Cd substituting for In in Pu2Pt2In (P4/mbm) (1 in 6) was studied in rVV10 (remark: not the ground state), where its density of electronic states g(E) within roughly 0.4 eV on either side of the Fermi level equals 2.432 states/eV per atom, its spin polarization around the Fermi energy equals 76.81 %, its total spin magnetic moment of the cell equals 63.76 μ_B and its maximum spin magnetic moment on a single atom equals 4.845 μ_B.
Cu2Au3Zr3 (#189) was studied in SG4, where its density of electronic states g(E) within roughly 0.4 eV on either side of the Fermi level equals 0.909 states/eV per atom.
A V(Ge)^× center (site 2 of 7) in SnGe13 (#44) (28-atom cell) was studied in BEEF-vdW, where its density of electronic states g(E) within roughly 0.4 eV on either side of the Fermi level equals 0.172 states/eV per atom.
AlMn2Si (#123) was studied in HSE, where its density of electronic states g(E) within roughly 0.4 eV on either side of the Fermi level equals 0.432 states/eV per atom, its spin polarization around the Fermi energy equals -47.07 % and its maximum spin magnetic moment on a single atom equals 3.020 μ_B.
A Hf(Nb) center in Cr3Si-type RhNb3 (1 in 24) was studied in HSE, where its density of electronic states g(E) within roughly 0.4 eV on either side of the Fermi level equals 0.529 states/eV per atom.
Within HSEsol, a Zr(Mg)^× center in SnZr2Mg (#139) (36-atom cell) is found to have a density of electronic states g(E) within roughly 0.4 eV on either side of the Fermi level of 0.519 states/eV per atom.
An Au(Ni) center in Ni4W (#12) (1 in 24) was studied in SG4, where its density of electronic states g(E) within roughly 0.4 eV on either side of the Fermi level equals 0.978 states/eV per atom.
Sb substituting for Ru in NbRu2Al (Fm-3m) (25% Sb) was studied in vdW-DF, where its density of electronic states g(E) within roughly 0.4 eV on either side of the Fermi level equals 0.491 states/eV per atom.
Ga3Zn4AgSr2 (#21) was studied in r²SCAN, where its density of electronic states g(E) within roughly 0.4 eV on either side of the Fermi level equals 0.396 states/eV per atom.
Within r2SCAN+rVV10, N substituting for C (site 2 of 6) in Hf3Ta2NbC6 (Pmm2) (16.7% N) is found to have a density of electronic states g(E) within roughly 0.4 eV on either side of the Fermi level of 0.271 states/eV per atom.
Within r2SCAN+rVV10, a Ni(Pt) center in L12 PtFe3 (#221) (1 in 8) is found to have a density of electronic states g(E) within roughly 0.4 eV on either side of the Fermi level of 0.848 states/eV per atom, a spin polarization around the Fermi energy of -73.90 %, a total spin magnetic moment of the cell of 74.28 μ_B and a maximum spin magnetic moment on a single atom of 3.088 μ_B.
Within rev-vdW-DF2, a V(Sb)^× center (next to 1 B and 3 Ga) in GaBSb2 (#160) (28-atom cell) is found to have a density of electronic states g(E) within roughly 0.4 eV on either side of the Fermi level of 0.201 states/eV per atom.
Sc substituting for Nb in A15 Nb3Ge (Pm-3n) (16.7% Sc) was studied in GGA-PBEsol, where its density of electronic states g(E) within roughly 0.4 eV on either side of the Fermi level equals 1.137 states/eV per atom.
Within GGA-PBEsol, a Fe(Ir) center in Co6Ir (#187) (16.7% Fe) is found to have a density of electronic states g(E) within roughly 0.4 eV on either side of the Fermi level of 1.094 states/eV per atom, a spin polarization around the Fermi energy of -27.74 % and a maximum spin magnetic moment on a single atom of 2.136 μ_B.
Heusler SnCo2Mn was studied in HSE, where its density of electronic states g(E) within roughly 0.4 eV on either side of the Fermi level equals 0.533 states/eV per atom, its spin polarization around the Fermi energy equals -58.07 % and its maximum spin magnetic moment on a single atom equals 4.102 μ_B. Experimentally, it has an ordered moment of 3.6 μB (L2_1, for Mn).
A neutral Ti vacancy (next to 8 Cu and 4 Ti) in Ti3AgCu4 (Pmm2) (32-atom cell) was studied in r2SCAN+SOC, where its density of electronic states g(E) within roughly 0.4 eV on either side of the Fermi level equals 0.801 states/eV per atom.
Within vdW-DF2, an I(S) center in TaHfSSe3 (#156) (1 in 4) (remark: doubtful: the average over energy may be far from the value at the Fermi level itself, and can even change the other way) is found to have a density of electronic states g(E) within roughly 0.4 eV on either side of the Fermi level of 0.321 states/eV per atom.
Within HSEsol, a Mo(Ti) center (next to 4 Ga and 8 Ti) in GaTi2 (#63) (1 in 24) is found to have a density of electronic states g(E) within roughly 0.4 eV on either side of the Fermi level of 0.579 states/eV per atom.
Within TASK, a neutral Pd vacancy (site 4 of 5) in VCrPd14 (P4/mmm) (32-atom cell) is found to have a density of electronic states g(E) within roughly 0.4 eV on either side of the Fermi level of 1.055 states/eV per atom, a spin polarization around the Fermi energy of 38.91 % and a maximum spin magnetic moment on a single atom of 3.662 μ_B.
A v(V)^× center in VNb2TaN4 (#156) (32-atom cell) was studied in GGA-PBEsol, where its density of electronic states g(E) within roughly 0.4 eV on either side of the Fermi level equals 0.313 states/eV per atom, its spin polarization around the Fermi energy equals 16.96 %, its total spin magnetic moment of the cell equals 1.367 μ_B and its maximum spin magnetic moment on a single atom equals 0.366 μ_B.
Within GGA-PBEsol, a neutral Fe vacancy in Zr2FeAl3 (R-3m) (24-atom cell) is found to have a density of electronic states g(E) within roughly 0.4 eV on either side of the Fermi level of 0.932 states/eV per atom, a spin polarization around the Fermi energy of -1.94 %, a total spin magnetic moment of the cell of 3.716 μ_B and a maximum spin magnetic moment on a single atom of 1.558 μ_B.
Within GGA-PBEsol, Al3Co2Fe7 (#71) (remark: doubtful) is found to have a density of electronic states g(E) within roughly 0.4 eV on either side of the Fermi level of 0.981 states/eV per atom.
A Si(Ni) center in B2 AlNi (1 in 16) was studied in HSE, where its density of electronic states g(E) within roughly 0.4 eV on either side of the Fermi level equals 0.262 states/eV per atom.
Within DFT-LDA, GaNiMg (#189) is found to have a density of electronic states g(E) within roughly 0.4 eV on either side of the Fermi level of 0.486 states/eV per atom.